DFT results

According to r2SCAN+U, Tl2Mn(SeO4)2·6H2O in P21/c has a second-order elastic constant C46 of 0.5 GPa.
At the DFT (r2SCAN) level, Cs2Sb4O11 in C2/m shows a second-order elastic constant C46 of 0.1 GPa.
According to DFT (r2SCAN), CaCuO2 in Cmmm has a second-order elastic constant C11 of 355 GPa, a second-order elastic constant C12 of 87.8 GPa, a second-order elastic constant C13 of 34.8 GPa, a second-order elastic constant C22 of 373 GPa, a second-order elastic constant C23 of 23.0 GPa and a second-order elastic constant C33 of 199 GPa.
At the DFT (r2SCAN) level, Pt4Ag in R-3m shows a second-order elastic constant C11 of 358 GPa, a second-order elastic constant C12 of 184 GPa, a second-order elastic constant C13 of 170 GPa, a second-order elastic constant C33 of 308 GPa, a second-order elastic constant C44 of 28.8 GPa and a second-order elastic constant C14 of -7.4 GPa.